Task: estimate the r²SCAN result for ZnBeSe2 in Pmn2_1 (300 K).
Answer: cubic anharmonicity of the forces at classical thermal amplitudes as a percentage of the harmonic term 19, percentage contribution of four-phonon processes to the scattering of heat-carrying phonons 9 and coherence contribution to lattice thermal conductivity in percent 0.00

Q: What does r²SCAN give for NdB3O6 in C2/c (at 300 K)?
A: The cubic anharmonicity of the forces at classical thermal amplitudes as a percentage of the harmonic term is 12, the percentage contribution of four-phonon processes to the scattering of heat-carrying phonons is 10 and the coherence contribution to lattice thermal conductivity in percent is 7.